At the HSE06 on r²SCAN geometries level, MgZnO₂ (Pmc21) with Sb replacing 6.25% of the Mg atoms, i.e. 1.3×10²¹ Sb atoms per cm³ (ordered alloy, charge-neutral dopants repeated periodically, cell at the pristine-host r2SCAN lattice, dopant site symmetry m (Cs), spin-orbit omitted) (remark: not checked against measurements; another form is close in energy, and other methods may prefer it; the valence band edge is ill-defined) shows a Sb p level centre in the conduction band, measured from the valence-band maximum of 5.24 eV, a bottom of the Sb p level in the conduction band (above the valence band edge) of 5.10 eV, an upper edge of the Sb p band in the conduction band, relative to the VBM of 5.27 eV, a fractional occupation of the Sb p level in the CB of 0.0 % and a share on Sb of the Sb p level in the conduction band of 38 %.